Simulation summary

the reaction Ru(CH3)Cl3* + H* → RuCl3* + CH4* on Al/Ru-terminated RuAl(110) by optB88-vdW//rev-vdW-DF2 (remark: this method puts whole depositions too far uphill) → energy of reaction with all species adsorbed separately 0.56 eV
Cl diffusion along the Σ7(321)[1̄11] STGB in fcc Rh by r²SCAN (remark: this method missed its lab check) → segregation energy from the energetically most favorable site in bulk rhodium (negative if exothermic) -1.60 eV